First-principles data

At the r2SCAN+D3(BJ) level, a sheet of Hf3TiBi4 [Pmmn] (1 layer) shows a cleavage energy of 0.54 J/m².
At the rVV10 level, a freestanding sheet of Pt1 S1 Se1 [Cm] (2-layer) shows a cleavage energy of 0.52 J/m².
According to r2SCAN+rVV10, a sheet of InSbS4 [P2/m] (1 layer) has a cleavage energy of 0.27 J/m².
At the rVV10 level, a freestanding sheet of C1 I2 Y2 [P-3m1] (3-layer) shows a cleavage energy of 0.35 J/m².